formula	symmetry	system	functional	DOS within ~0.2 eV of E$_{F}$ [states/eV per atom]	spin polarization near the Fermi level [%]	highest spin magnetic moment among all atomic sites [μB]
TaTiO$_{4}$	Cmmm, No. 65	(100)-plane biaxial strain: +1%, cell clamped out of plane	LDA	0.615	17.84	0.236